Computed values

| Crystal | Case | Functional | Remark | Result |
|---|---|---|---|---|
| β-Si3N4(0001) with 6.0 NH2 and 6.0 NH per nm² | etch step (*N)2SiF2 + MeOH(g) → (*N)SiF2(OCH3) + *NH (MeOH breaking the Si-N back bond; once the site has reacted with 1 HF; the site also has a dative bond to *NH2), 1.50 nm² cell | HSE06-D3(BJ)//r2SCAN+rVV10 with a ωB97M-V cluster correction | r2SCAN+rVV10 missed its lab check on barriers | activation energy from the adsorbed state 1.94 eV; transition-state energy relative to the separated reactants 1.39 eV |
| biaxially strained H-covered Si(001)-(2×1), ε = −1.5% | reaction H* + H* → H2(g) (recombinative desorption) at the two atoms of one dimer (Si-H and Si-H), A = 2.29 nm² per surface cell | ωB97M-V//r2SCAN+rVV10 with a CCSD(T) cluster correction | r2SCAN+rVV10 missed its lab check on barriers | activation energy 2.94 eV; activation energy of the reverse reaction starting from the adsorbed products 0.72 eV |
| bare copper(100) | reaction SiMe3(NMe2) → SiMe3* + NMe2* (SiMe3(NMe2) = (dimethylamino)trimethylsilane), A = 1.01 nm² per cell | rev-vdW-DF2//r2SCAN+rVV10 | r2SCAN+rVV10 missed its lab check on barriers; a lower path may exist | activation barrier from the adsorbed state 1.74 eV; transition-state energy relative to the separated reactants 0.98 eV |
| non-crystalline SiOₓ of composition x = 1.75 (Si40O70 cell) | reaction Si-O + H2O → Si-OH + H-O of one molecule with one Si-O bond, bond with min. ETS among those tested | PBE0-D3(BJ) on r2SCAN+rVV10 geometries | barely checked against measurements; the glass is a bond-switching model; probably about 0.2 eV too low, to judge by coupled cluster on molecules | Ea (from the molecule's lowest state next to the bond) 0.84 eV |
| non-crystalline HfO2 with 6.7 surface OH groups per square nanometer | reaction [C5H7O2]* + Hf(NEtMe)4 → NEtMe* + [C5H7O2]Hf(NEtMe)3* (Hf(NEtMe)4 = tetrakis(ethylmethylamido)hafnium) at a full inhibitor layer of acetylacetone (enol) (bound by Hacac + OH* → C5H7O2* + H2O; 3.3 per nm²), less one molecule per cell,, A = 1.19 nm² per cell | optB88-vdW//r2SCAN+rVV10 | not checked against measurements; crowded by its periodic images; from a constrained structure, not a true saddle; one patch of a glass that a learned potential made | activation barrier from the adsorbed state 2.36 eV |
| bare TiN(100) | reaction SiMe(NMe2)3 → SiMe(NMe2)2* + NMe2* (SiMe(NMe2)3 = tris(dimethylamino)(methyl)silane), 1.16 nm² cell | optB88-vdW//r2SCAN+rVV10 | r2SCAN+rVV10 missed its lab check on barriers | activation barrier from the adsorbed state 0.59 eV; transition-state energy relative to the separated reactants -0.66 eV |
| clean Si(001)-(2×1) under −3.0% biaxial strain | reaction Sn (adatom) + Si (top layer) → Sn (top layer) + Si (adatom) (an adatom's exchange into the top layer), A = 2.22 nm² per surface cell | r2SCAN+rVV10 | not checked against measurements | activation energy 1.57 eV; reverse activation energy 0.98 eV |
| SiO2(101) surface (α-cristobalite) bearing 4.9 OH/nm² as single silanols | reaction O-Mo(NMe2)3* → O-MoH(NMe2)2* + MeN=CH2 (β-hydride elimination; following O-H* + Mo(NMe2)4 → O-Mo(NMe2)3* + HNMe2; the grafted Mo is bonded to one O of the surface), A = 1.63 nm² per surface cell | r2SCAN+rVV10 | not checked against measurements | activation energy 0.81 eV; activation energy of the reverse reaction starting from the adsorbed products 0.31 eV |